Computed values

MS2 predicts that tetragonal Li5PO (space group #123) has an electron effective mass of 0.47 electron masses. r2SCAN gives Li2TlICl2 (space group I-42m) a hole mass (harmonic mean over directions) of 1.191 m_e.